{"compound": "monoclinic HfO2", "space_group": "P21/c", "system": "complex of Hf-site Ti and Hf-site Y, charge 0, spin 1/2, about C1 symmetry, nucleus: O with 1 Ti at 1.87 Å, 1 Hf at 2.13 Å and 1 Y at 2.46 Å, 2.26 Å from the atom with the most spin", "method": "HSE06 hybrid DFT", "remark": "a lower, rearranged state exists", "PAW-sphere p spin population of the atom [electrons]": 0.240}
{"compound": "alpha-Al2O3", "space_group": "R-3c", "system": "Ta interstitial, charge -1, spin 1, about C1 symmetry, nucleus: O with 4 Al at 1.78 to 1.90 Å, part of the defect, 2.94 Å from the atom with the most spin", "method": "HSE06 hybrid DFT", "remark": "this charge is never the stable one; the ground state is unsure", "PAW-sphere p spin population of the atom [electrons]": 0.030}